compound & symmetry & case & theory & remark & result \\
\hline
monoclinic HfO$_{2}$ & - & Cu-Zr pair ($\mathrm{Cu_{i}}$–$\mathrm{Zr_{Hf}}$), charge 0, spin 1/2, about C1 symmetry, nucleus: O with 3 Hf at 2.12 to 2.22 Å and 1 Zr at 2.32 Å, 2.32 Å from the atom with the most spin & DD-PBE0 on HSE06 geometries & this charge is never the stable one & isotropic part of the ¹⁷O hyperfine tensor -10.5 MHz; anisotropic part b of the ¹⁷O hyperfine interaction (A∥ = a$_{iso}$ + 2b) -6.85 MHz; ¹⁷O quadrupolar coupling constant C$_{Q}$ -0.49 MHz; local spin population from Voronoi analysis 0.059 electrons \\
rutile TiO$_{2}$ & P4$_{2}$/mnm & Ga-Al pair ($\mathrm{Ga_{Ti}}$–$\mathrm{Al_{Ti}}$), charge -1, spin 1/2, about C1 symmetry, nucleus: O with 2 Ti at 1.89 to 1.99 Å and 1 Al at 1.94 Å, 2.69 Å from the atom with the most spin, mean of 2 alike & HSE06 hybrid DFT & this charge is never the stable one & isotropic part of the ¹⁷O hyperfine tensor -6.36 MHz; anisotropic part b of the ¹⁷O hyperfine interaction (A∥ = a$_{iso}$ + 2b) -4.69 MHz; local spin population from Voronoi analysis 0.025 electrons; s-projected spin magnetization within the atom's PAW sphere 0.001 electrons; spin-up minus spin-down p occupation in the atom's PAW sphere 0.023 electrons \\
ZnO & - & Bi at the Zn position, charge +2, spin 1/2, about C3v symmetry, nucleus: O with 4 Zn at 1.93 to 1.98 Å, 5.3 Å from the atom with the most spin, mean of 3 alike & DD-PBE0 on HSE06 geometries & - & isotropic part of the ¹⁷O hyperfine tensor -2.84 MHz; anisotropic part b of the ¹⁷O hyperfine interaction (A∥ = a$_{iso}$ + 2b) -0.69 MHz; ¹⁷O quadrupolar coupling constant C$_{Q}$ -0.41 MHz; local spin population from Voronoi analysis 0.004 electrons \\
MgO & - & F-B pair ($\mathrm{F_{O}}$–$\mathrm{B_{Mg}}$), charge -1, spin 1/2, about Cs symmetry, nucleus: O with 5 Mg at 1.98 to 2.06 Å, 3.24 Å from the atom with the most spin & PBEsol on HSE06 geometries & - & isotropic part of the ¹⁷O hyperfine tensor -13.4 MHz; anisotropic part b of the ¹⁷O hyperfine interaction (A∥ = a$_{iso}$ + 2b) -1.20 MHz; ¹⁷O quadrupolar coupling constant C$_{Q}$ 1.43 MHz; local spin population from Voronoi analysis 0.014 electrons \\
HfZrO$_{4}$ & Pc & Ti-F pair ($\mathrm{Ti_{Hf}}$–$\mathrm{F_{O}}$), polar orthorhombic phase, Hf and Zr in alternate (001) planes, charge +2, spin 1/2, on the O site with 1 Hf and 2 Zr at a mean 2.11 Å, about C1 symmetry, nucleus: O with 2 Hf at 2.02 to 2.20 Å and 1 Zr at 2.15 Å, 4.99 Å from the atom with the most spin & HSE06 hybrid DFT & - & isotropic part of the ¹⁷O hyperfine tensor -2.83 MHz; anisotropic part b of the ¹⁷O hyperfine interaction (A∥ = a$_{iso}$ + 2b) -2.79 MHz; ¹⁷O quadrupolar coupling constant C$_{Q}$ 1.70 MHz; η$_{EFG}$ 0.35; local spin population from Voronoi analysis 0.015 electrons; spin-up minus spin-down p occupation in the atom's PAW sphere 0.014 electrons \\
ZrSiO4 & I41/amd & La on Zr's site next to a vacancy of O, charge +2, spin 1/2, about C1 symmetry, nucleus: O with 1 Si at 1.65 Å and 2 Zr at 2.19 to 2.29 Å, 2.29 Å from the atom with the most spin & PBEsol on HSE06 geometries & the defect's images may have set the spin's place & isotropic part of the ¹⁷O hyperfine tensor -31.0 MHz; anisotropic part b of the ¹⁷O hyperfine interaction (A∥ = a$_{iso}$ + 2b) -45.1 MHz; ¹⁷O quadrupolar coupling constant C$_{Q}$ 3.18 MHz; local spin population from Voronoi analysis 0.284 electrons \\
sapphire (Al$_{2}$O$_{3}$) & - & Na at the Al position, charge 0, spin 1, about C1 symmetry, nucleus: O with 4 Al at 1.87 to 2.03 Å, 2.18 Å from the atom with the most spin & HSE06 hybrid DFT & - & isotropic part of the ¹⁷O hyperfine tensor -25.4 MHz; anisotropic part b of the ¹⁷O hyperfine interaction (A∥ = a$_{iso}$ + 2b) -23.4 MHz; ¹⁷O quadrupolar coupling constant C$_{Q}$ -4.96 MHz; η$_{EFG}$ 0.73; local spin population from Voronoi analysis 0.277 electrons; s-projected spin magnetization within the atom's PAW sphere 0.008 electrons \\
α-quartz SiO2 & P3221 & Al on Si's site next to interstitial Li, charge +1, spin 1/2, about C1 symmetry, nucleus: O with 2 Si at 1.59 to 1.64 Å, 2.58 Å from the atom with the most spin & r²SCAN on HSE06 geometries & HSE06, which gave the structure, may spread the hole too far; in a test radical the isotropic part was over 25% off the all-electron value & isotropic part of the ¹⁷O hyperfine tensor -4.55 MHz; anisotropic part b of the ¹⁷O hyperfine interaction (A∥ = a$_{iso}$ + 2b) -9.72 MHz \\